Calculated properties

compound, space group, method, d(In–P) for the 4 closest P atoms [Å], harmonic indium–phosphorus stretch constant for the 4 closest phosphorus atoms [eV/Å²]
zinc-blende InP, F-43m, r²SCAN, 2.58, 5.6